The (20-21) surface of Ti2Cr3Si (P63/mmc) (no spin) was studied in DFT-r2SCAN, where its surface energy γ equals 2.85 J/m2.

Within DFT-r2SCAN, Sc₅O₇ (No. 12) is found to have a B0 of 158 GPa.

The (101̄2) surface of RhB (rhodium monoboride) (No. 194) was studied in DFT-r2SCAN, where its surface energy γ equals 1.97 J/m2.

Within r2SCAN+rVV10, Th6Mn23-type Co₂₃Hf₆ is found to have a mean atomic volume of 12.7 A^3/atom.

InOF (Fddd) was studied in DFT-HSE06, where its heat of formation equals -2.10 eV/atom.

Within r2SCAN+rVV10, Ce4AsS3 (I4/mmm) is found to have a heat of formation of -2.20 eV/atom.

Within DFT-r2SCAN, Ta4Ni2N (Fd-3m) is found to have a D_calc of 14.79 g/cc, an E_hull (compound itself excluded from the hull) of -72 meV/atom, an E_coh of 7.24 eV/atom and an electronic DOS g(EF) of 0.62 per eV per atom.

Within DFT-r2SCAN, MgAl2S4 (R-3m) is found to have a heat of formation of -1.37 eV/atom.

Within r2SCAN+U, Al₂TiO₅ (aluminum titanate) (No. 36) is found to have a shear modulus of elasticity of 103 GPa and an elastic modulus (E) of 265 GPa. As measured, Al2TiO5 (Cmcm) has a Young's modulus of 17 GPa (ceramic).

the MnCd₇Cu₁₆Si₈S₃₂ (110) surface (No. 8) was studied in DFT-r2SCAN, where its surface energy γ equals 0.34 J/m2.

Al₂Sc₆N (No. 225) was studied in DFT-r2SCAN, where its surface energy of the most stable facet and termination equals 1.29 J/m2 and its work function of the most stable termination of the lowest-energy surface equals 3.83 eV.

Within DFT-r2SCAN, PtHf12Sn3O32 (C2) is found to have a shear modulus of elasticity of 82 GPa and an elastic modulus (E) of 215 GPa.

Within r2SCAN+rVV10, Ga₂CuEu (No. 63) is found to have a D_calc of 7.66 g/cc, an E_hull (compound itself excluded from the hull) of 25 meV/atom, an E_coh of 3.62 eV/atom and an electronic DOS g(EF) of 0.48 per eV per atom.

Within DFT-r2SCAN, Sc2TiO5 (Cmc21) is found to have a D_calc of 3.63 g/cc, an E_hull (compound itself excluded from the hull) of -6 meV/atom and an E_coh of 7.02 eV/atom.

Sn₆CuSr₂ (No. 38) was studied in DFT-r2SCAN, where its D_calc equals 6.18 g/cc, its E_hull (compound itself excluded from the hull) equals 38 meV/atom, its E_coh equals 3.38 eV/atom and its electronic DOS g(EF) equals 0.36 per eV per atom.

Th3InC2 (P63/mmc) was studied in DFT-r2SCAN, where its magnetization M equals 0.00 μB/atom.

VAgP₂Te₆ (No. 1) was studied in r2SCAN+rVV10, where its heat of formation equals -0.12 eV/atom.

Within DFT-r2SCAN, HgTi₂N (No. 194) is found to have a calculated E_gap of 0.00 eV.

Zn₂SrAs₂ (No. 164) was studied in DFT-r2SCAN, where its heat of formation equals -0.81 eV/atom.

the GaTa₄B (101) surface (No. 125) was studied in DFT-r2SCAN, where its surface energy γ equals 2.92 J/m2.

the AlTa₂C MAX phase (0001) surface (No. 194) was studied in DFT-r2SCAN (remark: on the Ta side of (0001), with the saddle 0.34 eV below the gas), where its Ea(NH₃(g) dissociative adsorption, r2SCAN) equals 0.00 eV.

Co₂LaGeC (No. 63) was studied in DFT-r2SCAN, where its shear modulus of elasticity equals 74 GPa and its elastic modulus (E) equals 186 GPa.

Within DFT-r2SCAN, GaSbO4 (Cmmm) is found to have a mean atomic volume of 10.8 A^3/atom.

MgTiF₆ (magnesium hexafluorotitanate) (No. 148) was studied in DFT-r2SCAN, where its heat of formation equals -3.79 eV/atom.

Hf₄N₅ (No. 87) was studied in DFT (LDA), where its heat of formation equals -1.97 eV/atom.

Within DFT-r2SCAN, the (101) surface of Ru2SiB2 (I4/mmm) is found to have a surface energy γ of 2.27 J/m2.

Within r2SCAN+rVV10, 1T-Nb₂CS₂ (No. 164) is found to have a magnetization M of 0.00 μB/atom.

The (110) surface of tetragonal WSi2 (I4/mmm) was studied in RPBE, where its E_ads of CO (RPBE) equals -1.86 eV.

Within DFT-r2SCAN, B19 TiPt (Pmma) (remark: the magnetic order is undecided) is found to have a largest local moment of 0.33 Bohr magnetons, a magnetic polarization J of 0.00 T, an abs((N_↑ − N_↓)/(N_↑ + N_↓)) at EF of 0.00 % and an energy change from FM to the most stable non-FM ordering of -3 meV per magnetic atom.

Within DFT-r2SCAN, the SnNiP (010) surface (No. 14) (slab: large) is found to have an adsorption energy E_ads of C at the r2SCAN level of 2.96 eV, an adsorption energy E_ads of O at the r2SCAN level of 0.02 eV and a r2SCAN adsorption energy of C relative to that of O of 2.934 eV.

PdSbTe (No. 198) was studied in r2SCAN+rVV10, where its formation energy E_f of the most favorable swap defect between two different elements equals 0.17 eV.

Within r2SCAN+U+rVV10, SnTiO₄ (No. 109) (no spin) is found to have a heat of formation of -2.61 eV/atom.